Calculated properties

Formula; Symmetry; Case; Method; Remark; Polycrystalline transverse sound velocity [km/s]; Debye temperature (elastic) [K]
Al6NP4As; P3m1; -; BEEF-vdW; -; 3.438; 426.7
Ag2ZnSiS2Te2; Pm, #6; -; PET-MAD-S 1.6 (machine-learned potential); -; 1.840; 210.5
MnCo4Pd4; I4/mmm, #139; on the lattice of MnCo4Ni4; r²SCAN; -; 3.264; 492.6
Fe7Mn3PdNi3; P4mm, #99; -; GGA-PBEsol; doubtful; 3.628; 540.7
Zr3GeP; Cm, #8; Cm order with 50% unlike pairs; PET-OMAD-S (machine-learned potential); -; 2.518; 312.1
Fe2WCSn; P4/mmm, #123; on the lattice of Fe2CrCSn; HSE; -; 2.970; 404.7
SnPtO4; P2/m, #10; -; GGA-PBEsol; -; 3.139; 462.9
Sc2BiSb; P-6m2, #187; -; MACE-MPA-0 (machine-learned potential); -; 2.371; 262.4
Ti2FeAuCo2Al2; P-4m2, #115; -; GGA-PBEsol; not the ground state; 3.005; 426.0
TiCo2; C2/m, #12; -; GGA-PBEsol; -; 3.346; 493.5
BeSiSb2; Amm2, #38; -; SevenNet-l3i5 (machine-learned potential); -; 2.206; 252.8
Rb2PbHfSe4; P2/m, #10; -; r²SCAN; -; 1.968; 208.2
TaMoCo8Al2; P3m1, #156; -; GGA-PBEsol; -; 3.157; 464.4
Ru3Pt; Imm2; on the lattice of Ru3Ni; GGA-PBEsol; -; 3.566; 509.1
Ga4AlN2As3; Imm2, #44; -; GGA-PBEsol; -; 3.159; 405.3
Mo3Pt5; Cmmm; -; GGA-PBEsol; -; 2.741; 370.1
CoAuInSb; P-1, #2; -; PET-OMat-S (machine-learned potential); -; 1.659; 203.9
TiMnIrNi; P42/mmc; -; r²SCAN; -; 2.833; 395.8
TaCu; Cmcm, #63; -; r²SCAN; -; 2.011; 274.8
MgCd2Zn2O5; C222, #21; -; MACE-MPA-0 (machine-learned potential); -; 2.333; 324.7
Ni5Mn2Sb; I4/mmm, #139; -; GGA-PBEsol; -; 3.109; 454.2
AuNiF6; P3, #143; -; PET-OMat-S (machine-learned potential); -; 1.760; 240.8
TaRh; P21/m, #11; -; r²SCAN; -; 2.345; 312.7
Mn5B3; I4/mcm, #140; -; r²SCAN; -; 4.890; 766.6